RbSnAs (R3m) by GGA-PBEsol => elastic stiffness constant C13 12.97 GPa, elastic stiffness constant C33 50.68 GPa, elastic stiffness constant C44 15.57 GPa, ν (Hill average) 0.243, polycrystalline longitudinal elastic wave velocity v_l 3.274 km s⁻¹, polycrystalline shear wave velocity 1.908 km s⁻¹
CdZr2Al (P4/mmm) by BEEF-vdW => elastic stiffness constant C13 63.30 GPa, elastic stiffness constant C33 137.6 GPa, elastic stiffness constant C44 69.82 GPa, ν (Hill average) 0.287, polycrystalline longitudinal elastic wave velocity v_l 4.839 km s⁻¹, polycrystalline shear wave velocity 2.646 km s⁻¹
Sr4SnS5 (I4/mmm) by GGA-PBEsol => elastic stiffness constant C13 18.55 GPa, elastic stiffness constant C33 125.7 GPa, elastic stiffness constant C44 21.51 GPa, ν (Hill average) 0.252, polycrystalline longitudinal elastic wave velocity v_l 4.948 km s⁻¹, polycrystalline shear wave velocity 2.850 km s⁻¹
NaSnAs (P3m1) by GGA-PBEsol => elastic stiffness constant C13 13.71 GPa, elastic stiffness constant C33 39.03 GPa, elastic stiffness constant C44 10.21 GPa, ν (Hill average) 0.263, polycrystalline longitudinal elastic wave velocity v_l 3.396 km s⁻¹, polycrystalline shear wave velocity 1.925 km s⁻¹
Ca2LaNbO6 (R3) by GGA-PBEsol => elastic stiffness constant C13 79.24 GPa, elastic stiffness constant C33 149.5 GPa, elastic stiffness constant C44 47.08 GPa, ν (Hill average) 0.322, polycrystalline longitudinal elastic wave velocity v_l 6.245 km s⁻¹, polycrystalline shear wave velocity 3.198 km s⁻¹
Cd2MnO3 (P63mc) by GGA-PBEsol (remark: not the ground state) => elastic stiffness constant C13 90.48 GPa, elastic stiffness constant C33 148.7 GPa, elastic stiffness constant C44 14.47 GPa, ν (Hill average) 0.423, polycrystalline longitudinal elastic wave velocity v_l 4.622 km s⁻¹, polycrystalline shear wave velocity 1.688 km s⁻¹
Bi2O2BrI (P4mm) by PBEsol+D3(BJ) (remark: doubtful: it relaxed to a cell whose proportions differ from the given one's by over 8%) => elastic stiffness constant C13 38.01 GPa, elastic stiffness constant C33 49.68 GPa, elastic stiffness constant C44 31.56 GPa, ν (Hill average) 0.261
WVS3Te (P3m1) by rVV10 => elastic stiffness constant C13 14.55 GPa, elastic stiffness constant C33 60.42 GPa, elastic stiffness constant C44 11.15 GPa, largest local magnetic moment (spin contribution) 0.755 μ_B, ν (Hill average) 0.258